| compound | symmetry | case | functional | substitution energy [eV] |
|---|---|---|---|---|
| kesterite Cu2ZnGeTe4 | - | point defect In_Zn, 1 out of 4 | r²SCAN | 0.5 |
| trigonal Mo3S3Se2Te | P3m1 | point defect P_Te, 1 out of 4 | r²SCAN+D3(BJ) | 0.0 |